Relaxed structures from a DFT study of Hf on Si's site near the interface of HfO2 on Si(001)

They can include metastable forms and reference structures, such as a clean host or a free molecule. Learned potentials proposed many of the starting structures, and made any amorphous part.

A periodic cell (H4Hf40O90Si103), relaxed in r2SCAN:
237
Lattice="10.8885 0 0 0 10.8885 0 -0.3885 -0.5417 31.6355" pbc="T T T"
Hf 8.261 10.585 0.029
O 1.08 9.349 0.109
Si 7.47 8.084 0.182
O 1.196 4.196 0.305
Si 5.143 10.646 0.357
Si 2.385 3.069 0.55
Si 7.297 3.308 0.463
Si 10.87 10.519 0.498
Si 5.574 4.997 0.6
Si 10.838 5.204 0.692
Si 2.176 8.25 0.672
Si 6.566 1.326 1.442
Si 1.235 1.296 1.649
Si 9.21 3.946 1.8
Si 6.601 6.675 1.858
Si 3.812 9.424 1.878
Si 3.925 4.05 1.973
Si 0.949 6.835 2.049
Si 8.571 10.042 2.817
Si 5.299 2.521 3.15
Si 10.644 2.505 3.068
Si 2.5 -0.038 3.181
Si 8.018 5.377 3.236
Si 5.245 8.053 3.192
Si 2.487 5.433 3.269
Si 10.414 8.295 3.339
Si 9.354 0.981 4.332
Si 6.788 9.381 4.398
Si 1.144 3.909 4.47
Si 6.661 3.91 4.509
Si 3.947 1.209 4.551
Si 3.917 6.701 4.598
Si 1.176 9.432 4.573
Si 9.358 6.686 4.656
Si 8.047 2.456 5.76
Si 5.377 10.71 5.813
Si 2.556 2.596 5.864
Si 5.288 5.278 5.893
Si 10.747 5.272 5.902
Si 7.947 8.023 5.941
Si 2.559 8.064 5.919
Si 10.718 10.777 5.917
Si 1.204 1.246 7.25
Si 6.663 1.211 7.223
Si 9.367 3.871 7.184
Si 3.973 9.407 7.222
Si 3.904 3.951 7.262
Si 1.205 6.667 7.269
Si 6.626 6.65 7.279
Si 9.35 9.395 7.267
Si 2.595 -0.121 8.569
Si 8.006 -0.128 8.637
Si 5.297 2.58 8.597
Si 10.742 2.604 8.611
Si 2.57 5.324 8.649
Si 8.031 5.273 8.559
Si 5.273 8.028 8.621
Si 10.721 8.034 8.621
Si 6.672 3.969 9.945
Si 1.238 9.408 9.943
Si 3.916 1.227 9.969
Si 9.388 1.253 9.978
Si 1.196 3.956 10.006
Si 9.369 6.638 9.967
Si 3.943 6.685 10.014
Si 6.624 9.392 9.991
Si -0.1 -0.097 11.305
Si 8.046 2.656 11.322
Si 5.329 5.308 11.346
Si 7.975 7.988 11.319
Si 2.581 8.069 11.345
Si 5.255 -0.122 11.353
Si 2.574 2.59 11.358
Si 10.745 5.33 11.377
Si 6.611 1.339 12.612
Si 9.38 9.403 12.553
Si 3.961 3.95 12.701
Si 1.26 6.693 12.711
Si 1.225 1.244 12.764
Si 9.39 3.985 12.771
Si 6.65 6.648 12.777
Si 3.907 9.41 12.769
Si 8.018 -0.045 13.793
Si -0.171 8.085 13.947
Si 5.307 2.63 14.118
Si -0.088 2.656 14.14
Si 2.676 5.336 14.079
Si 5.253 8.013 14.12
Si 2.578 -0.094 14.18
Si 8.027 5.307 14.19
Si 6.705 9.523 15.157
Si 9.276 1.254 15.27
Si 9.491 6.716 15.407
Si 1.149 9.364 15.421
Si 1.342 4.021 15.512
Si 3.997 1.251 15.56
Si 6.626 3.969 15.6
Si 3.954 6.66 15.619
Si 8.164 8.314 16.448
Si 2.018 7.561 16.643
Si 10.375 10.572 16.557
Si 0.371 5.813 16.693
Si 5.591 -0.054 16.754
Si 7.731 2.24 16.761
Si 2.959 2.914 16.899
Si 5.18 5.166 17.107
O 9.212 9.473 17.218
O 6.699 1.049 17.321
O 7.07 7.663 17.421
O 4.069 3.981 17.58
H 8.447 2.776 17.947
O 10.641 0.423 18.017
O 5.033 9.895 18.008
H 2.2 7.981 18.053
O 0.025 5.38 18.216
O 2.423 2.274 18.314
O 5.759 5.747 18.534
Hf 5.991 8.016 19.058
Hf 9.252 10.272 19.3
Hf 1.03 1.404 19.479
O 7.719 9.05 19.516
O 3.922 7.899 19.601
O 1.711 10.311 19.59
Hf 3.709 10.024 19.742
O 10.604 2.835 19.805
O 8.664 6.173 19.854
O 8.102 0.916 19.959
Hf 10.18 4.838 19.962
O 4.384 1.058 20.079
O 6.006 3.045 20.059
Hf 3.989 3.17 20.239
O 10.156 8.772 20.244
O 2.506 4.571 20.48
Hf 6.843 4.952 20.463
O 8.544 3.811 20.676
O 6.569 7.118 20.731
O 5.489 9.703 20.671
O 10.507 0.392 20.79
Hf 6.308 0.869 20.929
O 2.108 1.994 21.098
O 4.829 5.074 21.068
Hf 3.303 6.591 21.099
Hf 8.482 7.779 21.095
Hf 9.234 2.039 21.428
O 0.381 5.319 21.539
Hf 0.889 9.622 21.498
O 1.532 7.679 21.57
O 2.99 10.087 21.701
O 7.44 10.223 22.07
O 7.325 2.056 22.26
O 4.087 2.915 22.287
Hf 1.68 3.837 22.305
O 4.427 7.6 22.334
O 6.918 5.02 22.515
O 9.165 6.36 22.458
O -0.199 2.889 22.585
O 10.145 8.771 22.746
Hf 5.643 9.07 22.717
Hf 3.225 0.914 22.796
O 5.278 0.467 22.852
O 3.011 5.472 22.93
Hf 0.187 6.804 23.005
Hf 5.028 4.614 23.242
O 7.434 8.062 23.151
O 1.065 -0.199 23.302
O 9.295 0.826 23.364
Hf 8.649 9.82 23.649
O 2.052 2.318 23.713
O 0.854 5.1 24.084
Hf 7.871 6.089 24.055
Hf 0.222 1.556 24.15
Hf 6.807 1.63 24.177
O 1.607 7.826 24.33
O 6.03 3.385 24.441
O 5.775 6.117 24.515
O 3.284 -0.133 24.568
O 5.1 8.862 24.729
O 9.971 6.732 24.855
O 6.925 -0.265 24.995
Hf 2.593 6.088 24.956
O 3.715 4.394 25.11
Hf 1.64 9.68 25.305
O 8.532 4.599 25.389
O 0.251 2.965 25.594
O 9.21 9.712 25.558
O 5.098 1.531 25.695
O 8.182 1.791 25.737
O 7.69 7.344 25.745
Hf 10.542 4.899 25.832
O 0.815 0.542 25.853
Hf 4.755 -0.408 25.983
Hf 5.701 7.416 26.024
O 3.665 7.068 26.362
Hf 4.412 3.218 26.513
O 1.442 5.792 26.584
Hf 9.494 7.848 26.57
O 0.384 8.827 26.807
O 3.02 9.638 26.818
Hf 8.043 -0.076 26.883
Hf 7.844 3.383 27.034
O 6.028 4.297 27.013
O 6.214 9.364 27.193
Hf 0.513 1.96 27.432
O 2.598 2.79 27.44
O 9.856 3.55 27.488
O 9.949 6.136 27.587
O 9.818 0.611 27.768
O 4.524 0.325 28.049
O 7.087 1.548 27.98
O 6.117 6.84 27.951
Hf 2.517 6.853 28.128
O 8.848 9.068 28.095
O 3.809 5.303 28.349
O 1.344 0.344 28.658
Hf -0.184 9.854 28.706
O 4.845 2.987 28.878
O 7.783 4.342 28.886
Hf 2.984 10.048 28.862
Hf 5.915 5.1 29.02
O 4.098 8.26 29.007
O 0.694 3.135 29.146
Hf 10.378 4.802 29.1
Hf 6.062 8.496 29.136
O 1.522 8.604 29.052
Hf 2.716 3.742 29.267
O 1.429 5.53 29.267
Hf 5.691 1.202 29.354
O 6.915 -0.504 29.785
O 6.739 6.862 30.314
O 4.159 -0.248 30.54
H 7.266 2.508 30.631
O 9.82 10.326 30.585
O 4.699 4.869 30.725
O 2.79 2.406 30.77
O 9.836 5.237 30.933
H 2.422 7.02 31.155
O 5.849 8.859 31.511

A periodic cell (H4Hf40O90Si103, charge +1, net moment 1 μB), relaxed in r2SCAN:
237
Lattice="10.8885 0 0 0 10.8885 0 -0.3885 -0.5417 31.6355" pbc="T T T"
Si 7.497 8.082 0.139
O 1.028 9.352 0.2
O 1.217 4.216 0.294
Si 5.135 10.646 0.353
Si 2.402 3.092 0.529
Si 7.363 3.256 0.514
Si 5.661 4.971 0.636
Si 0.001 10.571 0.557
Si 10.847 5.207 0.688
Si 2.172 8.253 0.688
Si 6.574 1.292 1.506
Si 1.271 1.328 1.693
Si 9.259 3.943 1.833
Si 6.67 6.681 1.86
Si 3.829 9.418 1.878
Si 3.954 4.051 1.963
Si 0.974 6.821 2.057
Si 8.718 10.094 2.82
Si 10.698 2.539 3.112
Si 2.538 -0.039 3.196
Si 5.311 2.536 3.173
Si 5.293 8.06 3.175
Si 2.529 5.439 3.272
Si 8.07 5.39 3.252
Si 10.475 8.299 3.358
Si 9.42 1.011 4.37
Si 6.846 9.396 4.364
Si 1.2 3.93 4.5
Si 6.697 3.925 4.514
Si 3.976 1.217 4.569
Si 3.962 6.713 4.594
Si 1.221 9.442 4.597
Si 9.405 6.697 4.673
Si 8.081 2.475 5.772
Si 5.429 10.722 5.804
Si 10.767 -0.101 5.944
Si 2.595 2.607 5.888
Si 5.324 5.29 5.898
Si 10.794 5.29 5.921
Si 7.994 8.048 5.935
Si 2.607 8.07 5.927
Si 6.701 1.222 7.229
Si 9.406 3.886 7.192
Si 4.023 9.416 7.221
Si 1.245 1.26 7.273
Si 3.945 3.965 7.275
Si 1.249 6.681 7.284
Si 6.662 6.671 7.273
Si 9.387 9.408 7.281
Si 2.639 -0.112 8.575
Si 8.04 -0.117 8.647
Si 5.334 2.59 8.605
Si 10.774 2.616 8.623
Si 8.066 5.292 8.559
Si 5.311 8.039 8.627
Si 10.757 8.044 8.631
Si 2.607 5.333 8.662
Si 6.706 3.984 9.946
Si 1.275 9.419 9.947
Si 3.951 1.237 9.977
Si 9.418 1.265 9.987
Si 1.228 3.967 10.016
Si 9.402 6.649 9.973
Si 3.978 6.696 10.02
Si 6.656 9.402 9.999
Si -0.069 -0.089 11.309
Si 8.072 2.666 11.326
Si 8.005 7.995 11.325
Si 5.284 -0.116 11.36
Si 2.602 2.596 11.364
Si -0.116 5.337 11.385
Si 5.358 5.315 11.35
Si 2.61 8.076 11.351
Si 6.635 1.349 12.616
Si 9.408 9.412 12.555
Si 3.988 3.957 12.705
Si 1.286 6.7 12.716
Si 1.251 1.251 12.77
Si 9.414 3.992 12.777
Si 6.676 6.653 12.781
Si 3.931 9.417 12.774
Si 8.039 -0.04 13.793
Si -0.15 8.089 13.949
Si 5.326 2.634 14.124
Si -0.068 2.66 14.144
Si 2.698 5.339 14.082
Si 5.273 8.014 14.121
Si 2.598 -0.091 14.185
Si 8.046 5.309 14.194
Si 6.719 9.529 15.154
Si 9.291 1.259 15.27
Si 9.507 6.721 15.406
Si 1.166 9.368 15.424
Si 1.359 4.026 15.515
Si 4.011 1.256 15.567
Si 6.642 3.972 15.605
Si 3.97 6.664 15.622
Si 8.171 8.313 16.445
Si 2.032 7.564 16.643
Si 10.382 10.571 16.554
Si 0.384 5.818 16.693
Si 5.603 -0.055 16.755
Si 7.743 2.239 16.764
Si 2.968 2.917 16.906
Si 5.19 5.167 17.108
O 9.219 9.473 17.215
O 6.714 1.045 17.323
O 7.073 7.662 17.416
O 4.078 3.984 17.59
O 10.636 0.428 18.013
H 8.46 2.773 17.951
O 5.037 9.892 18.006
H 2.211 7.985 18.053
O 0.028 5.384 18.214
O 2.433 2.285 18.329
O 5.766 5.749 18.537
Hf 5.986 8.011 19.048
Hf 9.242 10.272 19.289
Hf 1.018 1.403 19.47
O 7.707 9.051 19.512
O 3.914 7.892 19.597
O 1.699 10.309 19.581
Hf 3.695 10.014 19.73
O 10.592 2.834 19.802
O 8.65 6.174 19.845
Hf 10.166 4.838 19.949
O 8.086 0.914 19.953
O 5.988 3.044 20.046
O 4.367 1.05 20.076
Hf 3.971 3.163 20.214
O 10.146 8.771 20.23
O 2.487 4.562 20.476
Hf 6.825 4.951 20.454
O 8.526 3.81 20.665
O 6.556 7.12 20.735
O 5.471 9.7 20.67
O 10.492 0.392 20.783
Hf 6.292 0.862 20.914
O 2.092 1.984 21.098
O 4.81 5.07 21.06
Hf 3.285 6.586 21.091
Hf 8.472 7.779 21.084
Hf 9.214 2.039 21.415
O 0.36 5.316 21.533
Hf 0.87 9.616 21.484
O 1.512 7.673 21.572
O 2.969 10.081 21.693
O 7.423 10.214 22.063
O 7.299 2.053 22.249
O 4.075 2.903 22.274
Hf 1.66 3.83 22.29
O 4.403 7.596 22.331
O 6.892 5 22.516
O 9.139 6.349 22.451
O -0.218 2.884 22.577
O 10.117 8.759 22.731
Hf 5.626 9.061 22.703
Hf 3.207 0.91 22.777
O 5.256 0.457 22.85
O 2.992 5.463 22.925
Hf 0.16 6.799 22.996
Hf 4.998 4.594 23.227
O 7.413 8.057 23.158
O 1.031 -0.216 23.299
O 9.27 0.824 23.358
Hf 8.629 9.817 23.639
O 2.036 2.307 23.705
Hf 7.841 6.084 24.035
Hf 0.202 1.55 24.129
O 0.83 5.097 24.078
Hf 6.77 1.612 24.153
O 1.571 7.82 24.341
O 5.988 3.365 24.461
O 5.735 6.102 24.501
O 3.24 -0.154 24.561
O 5.066 8.848 24.725
Hf 2.565 6.08 24.949
O 9.939 6.727 24.853
O 6.906 -0.282 24.97
O 3.678 4.381 25.106
Hf 1.602 9.676 25.293
O 8.502 4.586 25.365
O 0.224 2.953 25.58
O 9.177 9.687 25.56
O 5.064 1.497 25.676
O 8.146 1.772 25.727
O 0.759 0.524 25.848
Hf 10.517 4.888 25.817
O 7.648 7.315 25.751
Hf 4.706 -0.432 25.971
Hf 5.656 7.391 26.001
O 3.63 7.045 26.377
Hf 4.388 3.19 26.477
O 1.408 5.784 26.577
Hf 9.44 7.825 26.567
O 0.337 8.823 26.849
O 2.974 9.627 26.824
Hf 8 -0.086 26.858
Hf 7.806 3.38 26.985
O 5.983 4.293 27.005
O 6.192 9.378 27.184
Hf 0.454 1.938 27.413
O 2.55 2.786 27.41
O 9.809 3.519 27.457
O 9.901 6.11 27.572
O 9.771 0.583 27.779
O 6.072 6.84 27.938
O 4.475 0.33 28.039
O 7.039 1.553 27.961
Hf 2.454 6.844 28.132
O 8.804 9.04 28.112
O 3.753 5.335 28.442
O 1.297 0.325 28.661
Hf -0.213 9.816 28.679
O 4.796 3.002 28.852
O 7.786 4.351 28.859
Hf 2.952 10.046 28.867
Hf 5.903 5.096 29.003
O 4.082 8.281 29.014
O 0.621 3.109 29.136
Hf 10.272 4.768 29.086
Hf 6.043 8.498 29.098
O 1.495 8.598 29.092
Hf 2.627 3.733 29.214
O 1.336 5.511 29.233
Hf 5.637 1.23 29.317
O 6.885 -0.477 29.771
O 6.774 6.886 30.276
O 4.142 -0.228 30.55
O 2.782 2.424 30.74
H 7.3 2.47 30.672
O 9.759 10.275 30.683
O 4.856 4.861 30.761
O 9.803 5.225 30.945
H 2.376 7.062 31.129
O 5.862 8.869 31.51
Hf 7.801 10.078 31.596

A periodic cell (H4Hf40O90Si103, charge +2), relaxed in r2SCAN:
237
Lattice="10.8885 0 0 0 10.8885 0 -0.3885 -0.5417 31.6355" pbc="T T T"
Si 7.484 8.087 0.111
O 1.216 4.214 0.292
O 0.963 9.35 0.276
Si 5.086 10.653 0.344
Si 2.395 3.089 0.519
Si 7.405 3.215 0.543
Si 5.704 4.942 0.652
Si 10.843 5.201 0.685
Si 2.152 8.259 0.701
Si 10.867 10.577 0.673
Si 6.529 1.278 1.542
Si 1.278 1.339 1.754
Si 9.284 3.938 1.861
Si 6.702 6.675 1.856
Si 3.82 9.418 1.884
Si 3.958 4.048 1.954
Si 0.994 6.801 2.062
Si 8.922 10.13 2.845
Si 2.565 -0.036 3.228
Si 5.309 2.56 3.191
Si 10.738 2.579 3.161
Si 5.325 8.068 3.153
Si 2.564 5.448 3.276
Si 8.104 5.404 3.262
Si 10.55 8.289 3.392
Si 6.909 9.4 4.319
Si 9.494 1.043 4.422
Si 6.726 3.936 4.517
Si 1.252 3.954 4.529
Si 4.003 1.228 4.588
Si 4.003 6.724 4.596
Si 1.271 9.447 4.638
Si 9.443 6.697 4.687
Si 8.109 2.492 5.787
Si 5.488 10.739 5.787
Si 2.632 2.618 5.913
Si -0.051 5.304 5.942
Si 5.359 5.301 5.903
Si 2.658 8.071 5.947
Si 8.043 8.071 5.928
Si -0.067 -0.093 5.983
Si 6.736 1.232 7.238
Si 9.442 3.9 7.202
Si 4.08 9.426 7.219
Si 1.289 1.276 7.301
Si 3.982 3.979 7.289
Si 1.288 6.693 7.303
Si 6.697 6.692 7.267
Si 9.422 9.422 7.297
Si 2.689 -0.103 8.58
Si -0.084 2.628 8.638
Si 5.367 2.599 8.613
Si 8.101 5.31 8.558
Si -0.098 8.054 8.643
Si 5.351 8.05 8.634
Si 8.07 -0.106 8.659
Si 2.64 5.341 8.677
Si 6.738 3.999 9.946
Si 1.313 9.43 9.95
Si 3.986 1.247 9.988
Si 9.447 1.276 9.996
Si 1.258 3.977 10.029
Si 4.011 6.708 10.026
Si 9.434 6.66 9.982
Si 6.688 9.413 10.011
Si -0.037 -0.079 11.311
Si 8.098 2.679 11.331
Si 8.033 8.002 11.332
Si 5.312 -0.108 11.37
Si 2.629 2.602 11.372
Si -0.09 5.345 11.394
Si 5.387 5.323 11.354
Si 2.638 8.084 11.355
Si 6.658 1.362 12.619
Si 9.436 9.421 12.556
Si 4.013 3.967 12.709
Si 1.311 6.71 12.721
Si 1.276 1.259 12.775
Si 9.438 4 12.783
Si 6.7 6.66 12.786
Si 3.954 9.426 12.78
Si 8.061 -0.033 13.791
Si -0.129 8.097 13.951
Si 5.346 2.641 14.128
Si -0.048 2.665 14.148
Si 2.718 5.345 14.085
Si 5.292 8.018 14.123
Si 2.618 -0.084 14.19
Si 8.065 5.313 14.199
Si 6.736 9.537 15.149
Si 9.307 1.266 15.269
Si 9.524 6.728 15.404
Si 1.183 9.375 15.428
Si 1.375 4.034 15.516
Si 4.028 1.264 15.57
Si 6.659 3.976 15.611
Si 3.987 6.67 15.624
Si 8.18 8.314 16.441
Si 10.392 10.573 16.549
Si 2.047 7.57 16.644
Si 0.397 5.825 16.691
Si 5.615 -0.052 16.754
Si 7.758 2.24 16.767
Si 2.979 2.923 16.909
Si 5.201 5.169 17.108
O 9.228 9.475 17.211
O 6.73 1.043 17.325
O 7.077 7.664 17.407
O 4.088 3.988 17.599
O 10.634 0.436 18.008
H 8.475 2.772 17.955
O 5.042 9.892 18.002
H 2.221 7.993 18.053
O 0.032 5.39 18.211
O 2.442 2.294 18.336
O 5.775 5.754 18.538
Hf 5.983 8.01 19.037
Hf 9.237 10.274 19.278
Hf 1.01 1.404 19.458
O 7.701 9.052 19.504
O 3.908 7.888 19.591
O 1.69 10.309 19.57
Hf 3.684 10.008 19.716
O 10.586 2.836 19.799
O 8.64 6.178 19.837
O 8.078 0.913 19.944
Hf 10.155 4.84 19.935
O 5.976 3.044 20.03
O 4.353 1.045 20.072
Hf 3.96 3.16 20.188
O 10.14 8.771 20.218
Hf 6.812 4.952 20.44
O 2.473 4.556 20.467
O 8.513 3.81 20.65
O 6.546 7.129 20.738
O 5.459 9.698 20.662
O 10.484 0.394 20.775
Hf 6.281 0.856 20.897
O 4.795 5.069 21.048
O 2.08 1.979 21.092
Hf 3.27 6.582 21.079
Hf 8.464 7.782 21.074
Hf 9.2 2.042 21.399
O 0.344 5.312 21.526
Hf 0.856 9.611 21.469
O 1.496 7.668 21.571
O 2.953 10.078 21.682
O 7.415 10.2 22.051
O 7.282 2.048 22.233
O 4.07 2.893 22.257
Hf 1.644 3.824 22.273
O 4.383 7.59 22.324
O 9.12 6.342 22.445
O 6.873 4.988 22.507
O -0.233 2.88 22.57
O 10.095 8.75 22.718
Hf 5.614 9.047 22.684
O 5.246 0.451 22.841
Hf 3.2 0.913 22.751
O 2.975 5.454 22.916
Hf 0.139 6.794 22.987
Hf 4.978 4.578 23.207
O 7.397 8.05 23.169
O 1.002 -0.234 23.297
O 9.247 0.824 23.359
Hf 8.615 9.812 23.628
O 2.025 2.297 23.692
Hf 7.816 6.075 24.016
Hf 0.188 1.545 24.112
Hf 6.745 1.602 24.129
O 0.809 5.092 24.073
O 1.546 7.812 24.345
O 3.213 -0.165 24.544
O 5.972 3.356 24.459
O 5.702 6.089 24.482
O 5.039 8.835 24.713
Hf 2.541 6.067 24.936
O 9.914 6.722 24.851
O 6.878 -0.289 24.956
O 3.65 4.366 25.094
O 8.48 4.574 25.349
Hf 1.58 9.676 25.264
O 0.201 2.941 25.57
O 9.132 9.659 25.565
O 5.031 1.483 25.653
O 8.116 1.755 25.724
O 0.72 0.509 25.841
Hf 10.496 4.877 25.805
O 7.61 7.28 25.758
Hf 4.678 -0.444 25.947
Hf 5.616 7.371 25.974
O 3.604 7.018 26.382
Hf 4.354 3.169 26.455
O 1.383 5.772 26.571
Hf 9.386 7.799 26.563
Hf 7.964 -0.088 26.838
O 2.944 9.611 26.809
O 0.292 8.827 26.866
Hf 7.774 3.376 26.95
O 5.943 4.28 26.997
O 6.174 9.383 27.172
Hf 0.408 1.917 27.4
O 2.508 2.777 27.394
O 9.771 3.495 27.44
O 9.869 6.088 27.562
O 9.734 0.555 27.784
O 6.035 6.831 27.922
O 4.434 0.331 28.018
O 6.996 1.551 27.955
Hf 2.412 6.824 28.128
O 8.775 9.005 28.14
O 3.711 5.341 28.497
Hf -0.232 9.771 28.637
O 1.26 0.304 28.656
O 4.75 3.007 28.837
O 7.772 4.352 28.84
Hf 2.922 10.034 28.848
Hf 5.882 5.084 28.981
O 4.063 8.283 29.008
O 0.568 3.085 29.133
Hf 10.205 4.742 29.076
Hf 6.018 8.49 29.055
O 1.47 8.579 29.105
Hf 2.563 3.72 29.19
O 1.277 5.49 29.216
Hf 5.581 1.245 29.288
O 6.847 -0.469 29.762
O 6.78 6.911 30.252
O 4.104 -0.227 30.54
O 2.765 2.422 30.729
H 7.336 2.45 30.699
O 4.948 4.841 30.777
O 9.658 10.287 30.872
O 9.778 5.21 30.953
H 2.331 7.112 31.109
O 5.838 8.88 31.532
Hf 7.688 10.134 31.567

A periodic cell (H4Hf40O90Si103), relaxed in r2SCAN:
237
Lattice="10.8885 0 0 0 10.8885 0 -0.3885 -0.5417 31.6355" pbc="T T T"
Si 7.431 8.106 0.084
O 1.219 4.182 0.269
Si 5.315 10.617 0.3
Si 0.031 -0.004 0.384
Si 2.457 3.125 0.523
O 0.697 9.247 0.58
Si 7.434 3.077 0.709
Si 5.811 4.872 0.722
Si 10.87 5.175 0.681
Si 2.082 8.248 0.775
Hf 9.619 8.936 1.369
Si 1.344 1.395 1.719
Si 6.563 1.176 1.774
Si 3.833 9.457 1.781
Si 9.296 3.951 1.89
Si 6.656 6.715 1.907
Si 4.008 4.034 1.977
Si 1.101 6.648 2.129
Si 8.091 10.629 2.949
Si 2.556 -0.037 3.181
Si 10.722 2.559 3.159
Si 5.206 8.061 3.177
Si 5.247 2.512 3.254
Si 2.608 5.33 3.337
Si 8.047 5.388 3.284
Si 10.663 7.977 3.526
Si 9.334 1.153 4.458
Si 6.661 9.436 4.461
Si 3.898 1.222 4.646
Si 1.179 3.927 4.58
Si 6.641 3.949 4.553
Si 3.919 6.738 4.643
Si 1.222 9.462 4.606
Si 9.341 6.606 4.794
Si 10.692 -0.102 5.924
Si 8.028 2.563 5.874
Si 5.289 5.323 5.94
Si 7.941 8.079 5.944
Si 5.313 10.736 5.918
Si 2.536 2.6 5.968
Si 10.757 5.255 6.033
Si 2.564 8.096 5.981
Si 1.164 1.245 7.305
Si 6.651 1.242 7.28
Si 9.363 3.898 7.313
Si 3.909 3.98 7.313
Si 1.208 6.699 7.334
Si 6.628 6.702 7.308
Si 3.951 9.42 7.318
Si 9.339 9.42 7.3
Si 2.562 -0.103 8.632
Si 8.022 5.333 8.62
Si 7.999 -0.103 8.679
Si 5.29 2.611 8.652
Si 10.726 2.597 8.691
Si 2.571 5.346 8.701
Si 5.274 8.048 8.681
Si 10.707 8.062 8.666
Si 3.896 1.256 10.009
Si 9.369 1.26 10.042
Si 1.191 3.975 10.05
Si 6.662 4.007 9.987
Si 9.36 6.679 10.024
Si 1.216 9.429 9.998
Si 6.619 9.419 10.037
Si 3.94 6.703 10.064
Si -0.116 -0.081 11.361
Si 5.24 -0.095 11.383
Si 2.562 2.615 11.405
Si 8.031 2.685 11.357
Si 5.318 5.329 11.394
Si 10.735 5.352 11.413
Si 7.963 8.018 11.371
Si 2.568 8.087 11.381
Si 6.591 1.372 12.636
Si 9.366 9.426 12.601
Si 3.948 3.975 12.743
Si 1.249 6.712 12.744
Si 1.21 1.268 12.803
Si 9.377 4.007 12.802
Si 6.636 6.669 12.817
Si 3.894 9.433 12.794
Si 7.999 -0.012 13.811
Si 10.705 8.1 13.976
Si 5.296 2.654 14.148
Si 2.658 5.36 14.113
Si 5.234 8.036 14.145
Si 2.567 -0.074 14.203
Si -0.106 2.681 14.172
Si 8.013 5.323 14.219
Si 6.693 9.546 15.161
Si 9.25 1.282 15.289
Si 9.477 6.73 15.427
Si 1.138 9.384 15.438
Si 1.322 4.043 15.539
Si 3.985 1.271 15.572
Si 6.613 3.991 15.631
Si 3.935 6.688 15.644
Si 8.138 8.323 16.452
Si 10.354 10.589 16.554
Si 0.348 5.834 16.72
Si 1.995 7.582 16.664
Si 5.573 -0.045 16.753
Si 7.708 2.255 16.792
Si 2.944 2.931 16.904
Si 5.159 5.194 17.122
O 9.202 9.478 17.203
O 6.676 1.058 17.329
O 7.019 7.657 17.383
O 4.047 4.006 17.574
O 10.609 0.446 18.005
H 8.428 2.786 17.976
O 5.003 9.878 17.973
H 2.165 8.008 18.071
O -0.015 5.417 18.239
O 2.414 2.269 18.303
O 5.727 5.781 18.549
Hf 5.968 8.017 19.055
Hf 9.236 10.268 19.285
O 7.71 9.035 19.444
Hf 1.002 1.426 19.471
O 1.672 10.316 19.543
O 3.887 7.879 19.57
Hf 3.662 10.004 19.699
O 10.591 2.872 19.792
O 8.567 6.194 19.848
O 8.085 0.911 19.921
O 4.393 1.029 20.036
O 6.003 3.074 19.972
Hf 10.105 4.879 19.976
Hf 4.011 3.143 20.23
O 10.124 8.778 20.259
Hf 6.817 4.964 20.446
O 2.504 4.529 20.457
O 5.464 9.667 20.601
O 8.505 3.801 20.661
O 10.489 0.407 20.768
O 6.512 7.197 20.807
Hf 6.295 0.778 20.897
O 2.116 1.974 21.074
O 4.815 5.062 21.061
Hf 3.251 6.551 21.06
Hf 8.43 7.859 21.145
Hf 9.196 2.031 21.398
O 0.376 5.319 21.513
O 1.496 7.671 21.534
Hf 0.861 9.616 21.469
O 2.962 10.067 21.642
O 7.509 10.046 21.949
O 7.286 1.98 22.223
O 4.173 2.829 22.262
Hf 1.645 3.817 22.264
O 4.326 7.572 22.302
O 9.153 6.363 22.403
O 6.916 4.967 22.485
O -0.235 2.877 22.553
Hf 5.64 8.954 22.633
Hf 3.236 0.877 22.749
O 5.288 0.331 22.778
O 10.132 8.777 22.78
O 3.009 5.404 22.897
Hf 0.172 6.806 22.986
O 1.055 -0.215 23.248
Hf 5.028 4.563 23.226
O 7.448 8.033 23.214
O 9.259 0.795 23.339
O 2.049 2.292 23.651
Hf 8.617 9.808 23.701
O 0.857 5.091 24.041
Hf 7.859 6.051 24.005
Hf 0.211 1.528 24.091
Hf 6.808 1.616 24.176
O 1.637 7.792 24.286
O 5.746 6.107 24.421
O 3.253 -0.177 24.503
O 6.092 3.405 24.484
O 5.058 8.782 24.62
O 9.975 6.731 24.824
Hf 2.611 6.05 24.919
O 6.862 -0.274 24.968
O 3.729 4.351 25.085
O 8.579 4.564 25.266
Hf 1.635 9.635 25.252
O 5.049 1.497 25.522
O 0.268 2.945 25.52
O 9.076 9.672 25.631
O 8.175 1.778 25.694
O 0.74 0.482 25.785
Hf 10.567 4.89 25.783
O 7.674 7.195 25.764
Hf 4.783 10.421 25.835
Hf 5.678 7.367 25.987
O 3.675 6.97 26.381
Hf 4.448 3.146 26.459
O 1.455 5.761 26.543
Hf 9.447 7.818 26.551
O 0.401 8.745 26.73
O 3.043 9.561 26.747
Hf 7.844 3.427 26.891
O 6.007 4.333 26.979
O 6.114 9.225 27.026
Hf 7.975 -0.076 27.079
Hf 0.492 1.949 27.344
O 2.548 2.848 27.331
O 9.846 3.528 27.386
O 9.931 6.091 27.538
O 9.778 0.621 27.754
O 4.482 0.406 27.88
O 7.037 1.73 27.857
O 6.107 6.815 27.921
Hf 2.467 6.847 28.115
O 8.91 9.002 28.141
O 1.441 0.354 28.435
O 3.77 5.41 28.621
Hf -0.1 9.856 28.571
O 4.765 3.017 28.744
Hf 3.056 10.059 28.745
O 7.88 4.38 28.82
Hf 5.968 5.089 28.985
O 4.152 8.335 29.01
Hf 6.126 8.515 29.031
O 1.577 8.622 29.033
O 6.888 -0.434 29.086
O 0.614 3.096 29.098
Hf 10.23 4.747 29.052
Hf 5.667 1.213 29.207
Hf 2.618 3.736 29.153
O 1.308 5.509 29.179
O 6.838 6.879 30.238
O 10.461 -0.405 30.426
O 4.378 -0.117 30.521
O 2.813 2.47 30.724
O 5.16 4.706 30.814
H 7.27 2.241 30.854
O 9.848 5.256 30.962
H 2.09 7.188 31.084
O 5.944 8.86 31.36
